DFT results

When benzaldehyde adsorbed on pristine W(110) (1.13 nm² supercell) is calculated with transition-state theory on rev-vdW-DF2//r2SCAN+rVV10 (remark: this method missed its lab check on desorption), the molecular desorption activation energy from the local Arrhenius slope at 250 °C is 4.28 eV, the base-10 logarithm of the rate constant for desorption of the intact molecule in s⁻¹ at 150 °C is -31.0, the base-10 logarithm of the rate constant for desorption of the intact molecule in s⁻¹ at 250 °C is -21.2, the base-10 logarithm of the rate constant for desorption of the intact molecule in s⁻¹ at 350 °C is -14.6 and the base-10 logarithm of the rate constant for desorption of the intact molecule in s⁻¹ at 450 °C is -9.9.

We ran transition-state theory on optB88-vdW//r2SCAN+rVV10 on MoO2Cl2 adsorbed on a full inhibitor layer of bis(dimethylamino)dimethylsilane (bound by SiMe2(NMe2)2 + H* → SiC4H12N* + C2H7N; 2.0 per nm²), less one molecule per cell, on β-Si3N4(0001) with mixed OH/NH termination (6.0 and 6.0 groups per nm², respectively) (1.50 nm² supercell) (remark: not checked against measurements; the slab has a lower form; with estimated vibrations) and found that its molecular desorption activation energy from the local Arrhenius slope at 400 °C is 0.97 eV, its base-10 logarithm of the rate constant for desorption of the intact molecule in s⁻¹ at 250 °C is 7.7, its base-10 logarithm of the rate constant for desorption of the intact molecule in s⁻¹ at 400 °C is 9.8 and its base-10 logarithm of the rate constant for desorption of the intact molecule in s⁻¹ at 550 °C is 11.1.

We ran transition-state theory on optB88-vdW//r2SCAN+rVV10 on MoO2Br2 adsorbed on a full inhibitor layer of aniline (bound by aniline + OH* → C6H6N* + H2O; 4.5 per nm²), less one molecule per cell, on amorphous Al2O3 surface bearing 7.2 OH groups per nm² (1.11 nm² supercell) (remark: not checked against measurements; one patch of a glass that a learned potential made; the slab has a lower form; with estimated vibrations) and found that its molecular desorption activation energy from the local Arrhenius slope at 400 °C is 0.76 eV, its base-10 logarithm of the rate constant for desorption of the intact molecule in s⁻¹ at 250 °C is 10.7 and its base-10 logarithm of the rate constant for desorption of the intact molecule in s⁻¹ at 400 °C is 12.4.

When HfCl4 adsorbed on a full inhibitor layer of acetic acid (bound by AcOH + OH* → C2H3O2* + H2O; 3.4 per nm²), less one molecule per cell, on amorphous SiO2 surface bearing 4.1 OH groups per nm² (1.45 nm² supercell) is calculated with transition-state theory on r2SCAN+rVV10 (remark: not checked against measurements; one patch of a glass that a learned potential made; the slab has a lower form; with estimated vibrations), the molecular desorption activation energy from the local Arrhenius slope at 250 °C is 1.26 eV, the log10 of the prefactor of molecular desorption in s⁻¹ at 250 °C is 17.7, the base-10 logarithm of the rate constant for desorption of the intact molecule in s⁻¹ at 150 °C is 2.7, the base-10 logarithm of the rate constant for desorption of the intact molecule in s⁻¹ at 250 °C is 5.5 and the base-10 logarithm of the rate constant for desorption of the intact molecule in s⁻¹ at 350 °C is 7.5.

When bis(ethylcyclopentadienyl)ruthenium adsorbed on a full inhibitor layer of butanal (bound by butanal → C4H7O* + ½ H2; 5.6 per nm²), less one molecule per cell, on bare TiN(100) (1.78 nm² cell) is calculated with transition-state theory on optB88-vdW//r2SCAN+rVV10 (remark: not checked against measurements; with estimated vibrations), the molecular desorption activation energy from the local Arrhenius slope at 250 °C is 0.73 eV, the base-10 logarithm of the rate constant for desorption of the intact molecule in s⁻¹ at 150 °C is 9.5, the base-10 logarithm of the rate constant for desorption of the intact molecule in s⁻¹ at 250 °C is 11.2 and the base-10 logarithm of the rate constant for desorption of the intact molecule in s⁻¹ at 350 °C is 12.3.

When 1,3-diisopropylimidazol-2-ylidene adsorbed on bare Ru(0001) (1.01 nm² cell) is calculated with transition-state theory on r2SCAN+rVV10 (remark: crowded by its periodic images), the molecular desorption activation energy from the local Arrhenius slope at 250 °C is 3.32 eV, the log10 of the prefactor of molecular desorption in s⁻¹ at 250 °C is 19.9, the base-10 logarithm of the rate constant for desorption of the intact molecule in s⁻¹ at 150 °C is -19.7, the base-10 logarithm of the rate constant for desorption of the intact molecule in s⁻¹ at 250 °C is -12.1, the base-10 logarithm of the rate constant for desorption of the intact molecule in s⁻¹ at 350 °C is -7.0 and the base-10 logarithm of the rate constant for desorption of the intact molecule in s⁻¹ at 450 °C is -3.3.

When phenol adsorbed on pristine Cu(111) (0.88 nm² supercell) is calculated with transition-state theory on rev-vdW-DF2//r2SCAN+rVV10 (remark: this method missed its lab check on desorption), the molecular desorption activation energy from the local Arrhenius slope at 250 °C is 0.57 eV, the base-10 logarithm of the rate constant for desorption of the intact molecule in s⁻¹ at 150 °C is 9.6, the base-10 logarithm of the rate constant for desorption of the intact molecule in s⁻¹ at 250 °C is 10.9, the base-10 logarithm of the rate constant for desorption of the intact molecule in s⁻¹ at 350 °C is 11.8 and the base-10 logarithm of the rate constant for desorption of the intact molecule in s⁻¹ at 450 °C is 12.4.

When tricarbonyl(trimethylenemethane)ruthenium adsorbed on a full inhibitor layer of (dimethylamino)trimethylsilane (bound by SiMe3(NMe2) → SiC5H14N* + ½ H2; 2.0 per nm²), less one molecule per cell, on pristine Mo(110) (1.54 nm² supercell) is calculated with transition-state theory on r2SCAN+rVV10 (remark: not checked against measurements; the adsorbed molecule has taken so much charge that it has all but reacted; with estimated vibrations), the molecular desorption activation energy from the local Arrhenius slope at 250 °C is 5.79 eV, the log10 of the prefactor of molecular desorption in s⁻¹ at 250 °C is 19.8, the base-10 logarithm of the rate constant for desorption of the intact molecule in s⁻¹ at 150 °C is -49.1, the base-10 logarithm of the rate constant for desorption of the intact molecule in s⁻¹ at 250 °C is -35.9 and the base-10 logarithm of the rate constant for desorption of the intact molecule in s⁻¹ at 350 °C is -27.0.